Computed values

crystal	space group	system	lab value	method	remark	result
Sr-Au-Ga compound SrAu11Ga	C2/m	(110) slab	-	r²SCAN	on the SrAu3 side of (110), O next to Au and Sr, H to Au	r²SCAN co-adsorption energy of adjacent H2O fragments -0.31 eV
RbNdS2 (rubidium neodymium sulfide)	R-3m	-	-	r²SCAN	-	bulk modulus 43 GPa
Sr2NiO3F	I4mm	-	-	r²SCAN	-	formation energy -2.62 eV atom⁻¹
Tc3Sb4 (technetium antimonide)	C2/m	-	-	r²SCAN	-	particle elongation (Gibbs–Wulff construction) 1.13; flatness of the minimum-surface-energy crystal shape 1.01; Wulff area ratio A_{hkl}/A_total for the dominant form 14 %; ⟨γ⟩_Wulff 1.187 J m⁻²; 5 nm particle formation energy 0.160 eV atom⁻¹; Wulff crystal sphericity 0.95
ordered MgTe0.8S0.2	I-4m2	-	-	r2SCAN+rVV10	-	formation energy -1.12 eV atom⁻¹
ZrOsP (zirconium osmium phosphide)	Pnma	-	-	r²SCAN	-	modulus of rigidity (G) 124 GPa; Young's modulus 317 GPa
Pt5AgSi (platinum silver silicide)	P4/mmm	-	-	PBEsol	-	theoretical density 17.16 g/cm³; E_compound − E_competing phases 56 meV/atom; electronic density of states at the Fermi level N(EF) 0.77 per eV per atom
KMg4(PO4)3	P-1	-	KMg4(PO4)3 (orthorhombic, Pnnm): density = 2.898 g/cm³ (X-ray density)	r²SCAN	-	theoretical density 2.93 g/cm³; E_compound − E_competing phases 11 meV/atom; cohesive energy of the solid 5.40 eV atom⁻¹
CaZn2P2 (calcium zinc phosphide)	P-3m1	-	-	r²SCAN	-	ion-clamped dielectric constant (r²SCAN) 9.65
double perovskite Sr2CaUO6	-	(011) slab	-	r²SCAN	-	surface energy γ 1.11 J m⁻²
SrEuMnO4	I4mm	-	-	r²SCAN	-	particle elongation (Gibbs–Wulff construction) 1; flatness of the minimum-surface-energy crystal shape 1.13; Wulff area ratio A_{hkl}/A_total for the dominant form 39 %; ⟨γ⟩_Wulff 0.989 J m⁻²; 5 nm particle formation energy -2.748 eV atom⁻¹; Wulff crystal sphericity 0.86
TiCoB3 (titanium cobalt boride)	Cmcm	(010) slab	-	r²SCAN	on (010), O next to Co, H to B	r2SCAN activation energy for H2O dissociation from the gas phase 0.40 eV; H2O dissociation barrier relative to the adsorbed molecule at the r2SCAN level 1.08 eV; ETS for H2O dissociation in r2SCAN 0.4 eV
V2SiO5	Fddd	-	-	r²SCAN	-	V/N 11.2 A^3/atom
ReBe16Sn15As32	P-4	-	-	HSE06	-	calculated energy gap 0.89 eV
aluminum monotelluride	P63/mmc	-	-	rev-vdW-DF2	-	calculated energy gap 0.84 eV
orthorhombic LuGaO3	-	-	-	r²SCAN	-	calculated energy gap 4.71 eV
NaNd3MnTi3O12	P1	-	-	HSE06	4f levels left out	calculated energy gap 2.29 eV
Ca-Au-Zn compound Ca2AuZn5	Cmcm	(150) slab	-	r²SCAN	-	WF 3.55 eV
Ho-Os-Al compound Ho2Os2Al	Immm	-	-	r²SCAN	-	V/N 20.1 A^3/atom
Cu2ZnSnSe3S	P1	-	Cu2ZnSn(S0.25Se0.75)4 (alloy, kesterite, I-4): optical gap = 1.1 eV (film, solar cell absorber, S/(S+Se) ratio by EDS, external quantum efficiency)	HSE06	-	calculated Eg (direct) 0.91 eV; calculated electronic band gap Eg with SOC included 0.86 eV
Sr2NbO4 (strontium niobium oxide)	I4/mmm	(101) slab	-	r²SCAN	-	WF 2.52 eV
La2PTe	R-3m	(10-14) slab	-	r²SCAN	-	surface energy γ 0.59 J m⁻²
yttrium ruthenate pyrochlore	-	P_i defect	-	r²SCAN	-	volume change on inserting one P atom 13.9 Å^3; P-induced change in net cell magnetic moment (one atom added) 0.53 Bohr magnetons
Pd4Cu3Ge (palladium copper germanide)	I4/mmm	-	-	r²SCAN	-	theoretical density 10.60 g/cm³; E_compound − E_competing phases 17 meV/atom; cohesive energy of the solid 4.26 eV atom⁻¹; electronic density of states at the Fermi level N(EF) 0.29 per eV per atom